DFT results

We ran transition-state theory on optB88-vdW//r2SCAN+rVV10 on HfCl4 adsorbed on a full inhibitor layer of butyltrihydroxysilane (bound by Si(nBu)(OH)3 + OH* → SiC4H11O3* + H2O; 4.2 per nm²), less one molecule per cell, on a-HfO$_2$ (6.7 OH/nm²) (1.19 nm² slab cell, gas phase at 10 Pa) (remark: not checked against measurements; one patch of a glass that a learned potential made; the reference layer relaxed to a lower form; with estimated vibrations) and found that its log10 θ$_{mol}$,eq (fractional, non-reactive) at 250 °C is 0.0.

When Mo(CO)6 adsorbed on a full inhibitor layer of (dimethylamino)dimethyl(octyl)silane (bound by SiMe2(nOct)(NMe2) + H* → SiC10H23* + C2H7N; 2.8 per nm²), less one molecule per cell, on amorphous SiO2 with 4.1 OH per nm² (1.45 nm² cell, gas at 10 Pa) is calculated with transition-state theory on r2SCAN+rVV10 (remark: not checked against measurements; a better pose may have been missed; one patch of a glass that a learned potential made; the reference layer relaxed to a lower form; the slab has a lower form; with estimated vibrations), the log10 θ$_{mol}$,eq (fractional, non-reactive) at 250 °C is -8.4.

We ran transition-state theory on optB88-vdW//r2SCAN+rVV10 on bis(ethylcyclopentadienyl)ruthenium adsorbed on a full inhibitor layer of aniline (bound by aniline → C6H6N* + ½ H2; 2.7 per nm²) on W(110) (clean surface) (1.48 nm² slab cell, gas phase at 10 Pa) (remark: not checked against measurements; with estimated vibrations) and found that its log10 θ$_{mol}$,eq (fractional, non-reactive) at 250 °C is -3.8.

We ran transition-state theory on rev-vdW-DF2//r2SCAN+rVV10 on tricarbonyl(trimethylenemethane)ruthenium adsorbed on a full inhibitor layer of (tert-butyl)(dimethylamino)dimethylsilane (bound by SiMe2(tBu)(NMe2) → SiC8H20N* + ½ H2; 1.9 per nm²) on Ru(0001) (clean surface) (1.57 nm² slab cell, gas phase at 10 Pa) (remark: not checked against measurements; it binds more strongly between the inhibitors; with estimated vibrations) and found that its log10 θ$_{mol}$,eq (fractional, non-reactive) at 250 °C is -9.3.

When MoO2Cl2 adsorbed on a full inhibitor layer of 2,2,6,6-tetramethyl-3,5-heptanedione (enol) (bound by Hthd → C11H19O2* + ½ H2; 1.7 per nm²), less one molecule per cell, on bare TiN(100) surface (1.78 nm² slab cell, gas phase at 10 Pa) is calculated with transition-state theory on optB88-vdW//r2SCAN+rVV10 (remark: not checked against measurements; its electronic state is in doubt; with estimated vibrations), the log10 θ$_{mol}$,eq (fractional, non-reactive) at 400 °C is 0.0.